Relaxed structures from a DFT study of Bi on Si's site next to S on Si's site in Si (Fd-3m)

They can include metastable forms, forms that only their symmetry keeps from distorting, and reference structures, such as a clean host or a free molecule. Many lattices were held, and may come from another functional. Learned potentials proposed many of the starting structures, and made any amorphous part.

A supercell with the defect (1 Bi, 1 S and 62 Si atoms, charge +1), relaxed in r2SCAN:
64
Lattice="10.8884 0 0 0 0 10.8885 0 -10.8885 0" pbc="T T T"
Si 6.097 -10.207 0.694
Si 3.387 -7.489 0.687
Si 8.839 -7.468 0.687
Si 0.696 -4.787 0.686
Si 6.142 -4.741 0.682
Si 3.425 -2.069 0.679
Si 0.678 -10.096 0.777
Si 8.761 -2.026 0.766
Si 4.75 -8.839 2.044
Si 7.485 -6.109 2.04
Si 10.25 -3.376 2.014
Si 2.028 -0.713 2.012
Si 10.178 -8.79 2.107
Si 2.032 -6.138 2.057
Si 4.774 -3.4 2.051
Si 7.414 -0.669 2.113
Si 3.383 -10.208 3.386
Si 8.834 -10.208 3.43
Si 0.68 -7.469 3.434
Si 6.126 -7.484 3.402
Si 3.411 -4.777 3.391
Si 8.843 -4.74 3.384
Si 0.683 -2.037 3.414
Si 6.089 -2.048 3.437
Si 2.059 -3.41 4.743
Si 2.038 -8.843 4.753
Si 7.483 -8.841 4.776
Si 4.769 -6.127 4.76
Si 10.205 -6.121 4.754
Si 7.476 -3.398 4.753
Si 4.759 -0.67 4.766
Si 10.209 -0.68 4.77
Si 0.697 -10.211 6.111
Si 6.141 -10.211 6.143
Si 3.418 -7.509 6.11
Si 8.841 -7.493 6.141
Si 0.713 -4.808 6.077
Si 6.139 -4.777 6.118
Si 3.431 -2.061 6.098
Si 8.85 -2.07 6.102
Si 10.161 -3.536 7.361
Si 2.141 -0.637 7.39
Si 10.245 -8.854 7.496
Si 4.776 -8.845 7.488
Si 2.065 -6.144 7.462
Si 7.474 -6.14 7.496
Si 4.786 -3.41 7.47
Si 7.515 -0.715 7.499
Si 3.418 -10.209 8.832
Si 0.684 -7.464 8.842
Si 6.094 -7.47 8.846
Si 3.449 -4.807 8.815
Si 8.843 -4.787 8.831
Si 6.114 -2.037 8.846
Si 8.749 -10.096 8.851
Bi 0.517 -1.938 9.01
Si 2.032 -8.851 10.171
Si 7.42 -8.789 10.238
Si 4.772 -6.121 10.209
Si 10.208 -6.119 10.209
Si 7.513 -3.377 10.165
Si 4.758 -0.679 10.209
Si 2.166 -3.535 10.256
S 9.64 -0.083 10.775

A supercell with the defect (1 Bi, 1 S and 62 Si atoms, charge +1), relaxed in HSE06:
64
Lattice="10.8884 0 0 0 0 10.8885 0 -10.8885 0" pbc="T T T"
Si 6.099 -10.208 0.694
Si 3.386 -7.491 0.687
Si 8.84 -7.469 0.687
Si 0.697 -4.787 0.686
Si 6.142 -4.74 0.681
Si 3.424 -2.069 0.678
Si 0.676 -10.097 0.776
Si 8.765 -2.024 0.763
Si 4.752 -8.839 2.044
Si 7.486 -6.109 2.04
Si 10.251 -3.375 2.014
Si 2.028 -0.715 2.012
Si 10.177 -8.79 2.105
Si 2.032 -6.139 2.057
Si 4.775 -3.399 2.05
Si 7.418 -0.668 2.11
Si 3.383 -10.208 3.386
Si 8.835 -10.209 3.429
Si 0.678 -7.47 3.434
Si 6.126 -7.484 3.402
Si 3.411 -4.777 3.391
Si 8.844 -4.739 3.384
Si 0.683 -2.037 3.415
Si 6.09 -2.047 3.435
Si 2.059 -3.41 4.743
Si 2.038 -8.843 4.753
Si 7.484 -8.841 4.775
Si 4.77 -6.127 4.76
Si 10.204 -6.12 4.755
Si 7.476 -3.397 4.752
Si 4.759 -0.671 4.766
Si 10.209 -0.68 4.77
Si 0.697 -10.213 6.112
Si 6.141 -10.212 6.143
Si 3.418 -7.51 6.111
Si 8.841 -7.493 6.141
Si 0.713 -4.808 6.078
Si 6.139 -4.777 6.118
Si 3.431 -2.062 6.098
Si 8.85 -2.07 6.103
Si 10.164 -3.533 7.364
Si 2.138 -0.641 7.392
Si 10.247 -8.854 7.496
Si 4.776 -8.845 7.488
Si 2.065 -6.144 7.462
Si 7.474 -6.14 7.495
Si 4.786 -3.41 7.47
Si 7.515 -0.716 7.499
Si 3.417 -10.211 8.832
Si 0.684 -7.464 8.842
Si 6.094 -7.47 8.847
Si 3.449 -4.807 8.814
Si 8.844 -4.787 8.831
Si 6.112 -2.037 8.846
Si 8.75 -10.098 8.853
Bi 0.516 -1.939 9.012
Si 2.032 -8.851 10.169
Si 7.421 -8.79 10.239
Si 4.772 -6.121 10.21
Si 10.208 -6.118 10.208
Si 7.514 -3.376 10.164
Si 4.758 -0.679 10.209
Si 2.163 -3.533 10.253
S 9.63 -0.069 10.786

A supercell with the defect (1 Bi, 1 S and 62 Si atoms, charge +1), relaxed in PBEsol:
64
Lattice="10.8884 0 0 0 0 10.8885 0 -10.8885 0" pbc="T T T"
Si 6.101 -10.212 0.696
Si 3.388 -7.49 0.688
Si 8.845 -7.479 0.682
Si 0.7 -4.789 0.685
Si 6.15 -4.738 0.68
Si 3.431 -2.076 0.673
Si 0.691 -10.101 0.774
Si 8.775 -2.029 0.755
Si 4.754 -8.84 2.043
Si 7.492 -6.115 2.034
Si 10.259 -3.375 2.01
Si 2.037 -0.72 2.007
Si 10.179 -8.797 2.106
Si 2.031 -6.143 2.058
Si 4.779 -3.403 2.051
Si 7.415 -0.678 2.113
Si 3.381 -10.207 3.382
Si 8.833 -10.213 3.427
Si 0.675 -7.467 3.44
Si 6.129 -7.484 3.399
Si 3.413 -4.78 3.388
Si 8.843 -4.736 3.376
Si 0.686 -2.034 3.414
Si 6.08 -2.046 3.445
Si 2.061 -3.41 4.739
Si 7.475 -3.4 4.749
Si 2.036 -8.846 4.75
Si 7.485 -8.842 4.773
Si 4.772 -6.127 4.759
Si 10.199 -6.11 4.758
Si 4.749 -0.664 4.774
Si 10.209 -0.679 4.77
Si 0.699 -10.215 6.112
Si 6.145 -10.211 6.143
Si 3.423 -7.516 6.104
Si 8.84 -7.493 6.14
Si 0.72 -4.804 6.079
Si 6.143 -4.78 6.117
Si 3.423 -2.064 6.107
Si 8.855 -2.077 6.097
Si 10.171 -3.526 7.372
Si 2.122 -0.648 7.408
Si 10.249 -8.852 7.492
Si 4.778 -8.848 7.488
Si 2.071 -6.149 7.456
Si 7.473 -6.144 7.498
Si 4.791 -3.41 7.468
Si 7.519 -0.722 7.49
Si 3.416 -10.212 8.83
Si 8.75 -10.102 8.836
Si 0.685 -7.46 8.841
Si 6.087 -7.469 8.849
Si 3.447 -4.803 8.806
Si 8.845 -4.788 8.828
Si 6.113 -2.033 8.844
Bi 0.47 -1.907 9.059
Si 2.037 -8.848 10.167
Si 7.421 -8.797 10.236
Si 4.768 -6.112 10.213
Si 10.207 -6.118 10.209
Si 2.157 -3.527 10.247
Si 7.518 -3.375 10.158
Si 4.758 -0.676 10.209
S 9.595 -0.031 10.821

A supercell with the defect (1 Bi, 1 S and 62 Si atoms, charge +1), relaxed in RPBE:
64
Lattice="10.8884 0 0 0 0 10.8885 0 -10.8885 0" pbc="T T T"
Si 6.1 -10.209 0.695
Si 3.388 -7.489 0.688
Si 8.843 -7.473 0.684
Si 0.7 -4.79 0.685
Si 6.147 -4.74 0.68
Si 3.43 -2.073 0.675
Si 0.693 -10.096 0.778
Si 8.766 -2.034 0.762
Si 4.753 -8.84 2.043
Si 7.489 -6.113 2.038
Si 10.256 -3.378 2.012
Si 2.036 -0.719 2.01
Si 10.179 -8.793 2.107
Si 2.032 -6.141 2.058
Si 4.777 -3.402 2.05
Si 7.414 -0.674 2.114
Si 3.383 -10.208 3.384
Si 8.834 -10.211 3.428
Si 0.678 -7.467 3.438
Si 6.128 -7.484 3.401
Si 3.413 -4.778 3.389
Si 8.844 -4.738 3.38
Si 0.685 -2.035 3.414
Si 6.083 -2.048 3.442
Si 2.061 -3.409 4.74
Si 2.037 -8.845 4.751
Si 7.484 -8.842 4.775
Si 4.771 -6.127 4.759
Si 10.201 -6.114 4.757
Si 7.476 -3.4 4.75
Si 4.752 -0.667 4.772
Si 10.209 -0.679 4.77
Si 0.699 -10.214 6.111
Si 6.143 -10.212 6.142
Si 3.421 -7.514 6.106
Si 8.841 -7.492 6.139
Si 0.718 -4.805 6.078
Si 6.141 -4.779 6.117
Si 3.425 -2.064 6.104
Si 8.853 -2.073 6.098
Si 10.167 -3.53 7.366
Si 2.128 -0.645 7.402
Si 10.249 -8.853 7.491
Si 4.777 -8.848 7.487
Si 2.068 -6.148 7.458
Si 7.473 -6.142 7.496
Si 4.789 -3.41 7.469
Si 7.516 -0.72 7.492
Si 3.418 -10.211 8.83
Si 8.747 -10.096 8.835
Si 0.685 -7.462 8.841
Si 6.089 -7.468 8.847
Si 3.448 -4.804 8.808
Si 8.845 -4.788 8.828
Si 6.113 -2.035 8.845
Bi 0.477 -1.911 9.051
Si 2.038 -8.849 10.167
Si 7.419 -8.791 10.237
Si 4.769 -6.116 10.211
Si 10.208 -6.119 10.208
Si 7.515 -3.379 10.161
Si 4.758 -0.677 10.209
Si 2.161 -3.531 10.251
S 9.605 -0.045 10.81
